| Compound | Space group | Case | Functional | Remark | Result |
|---|---|---|---|---|---|
| Ba2TaAs3 | - | (100) film, about 13 Å thick (on the ordered crystal's own axes) | optPBE-vdW | doubtful | density of states within about 0.2 eV of the Fermi level 0.395 states/eV per atom |
| ZrIrAs | Imm2 | (100) surface, 8.3 Å film | mBEEF | - | density of states within about 0.2 eV of the Fermi level 0.451 states/eV per atom |
| Mo2IrCo (110) surface | #123 | 5.7-Å-thick slab | hybrid DFT (HSE06) | - | density of states within about 0.2 eV of the Fermi level 0.831 states/eV per atom |
| Ag2Sn | - | thin (100)-oriented layer, ca. 7 Å thick, outermost tin exchanged for indium | DFT (LDA) | doubtful | density of states within about 0.2 eV of the Fermi level 0.425 states/eV per atom |
| NiFe (100) surface | #129 | 7.3-Å-thick slab | DFT (PBEsol) | - | density of states within about 0.2 eV of the Fermi level 1.136 states/eV per atom; spin polarisation near the Fermi level -59.94 %; largest spin moment on one atom 2.788 μB |
| SrAuBi2 | - | thin (100)-oriented layer, thickness: approx. 7 Å, indexing: ordered cell, substitution: Eu for outermost Sr | DFT (PBEsol) | doubtful | density of states within about 0.2 eV of the Fermi level 0.787 states/eV per atom |
| BaPd2GaSb | #129 | - | v2-sregTM | - | density of states within about 0.2 eV of the Fermi level 0.640 states/eV per atom |
| FeCoGa | #107 | - | hybrid DFT (HSE06) | - | density of states within about 0.2 eV of the Fermi level 0.388 states/eV per atom; spin polarisation near the Fermi level -47.47 %; largest spin moment on one atom 3.059 μB |
| B20 PdAl | - | - | DFT (PBEsol) | doubtful | density of states within about 0.2 eV of the Fermi level 0.248 states/eV per atom |
| Ca3Ag2Ge4 (010) surface | #12 | 6.5-Å-thick slab | DFT (PBEsol) | - | density of states within about 0.2 eV of the Fermi level 0.484 states/eV per atom |
| PdNiSn4 (101) surface | #123 | 14.6-Å-thick slab | hybrid DFT (HSE06) | - | density of states within about 0.2 eV of the Fermi level 0.350 states/eV per atom |
| HoRu2Si2 (100) surface | #139 | 4.1-Å-thick slab | optPBE-vdW | - | density of states within about 0.2 eV of the Fermi level 1.431 states/eV per atom; spin polarisation near the Fermi level -38.92 %; largest spin moment on one atom 3.489 μB |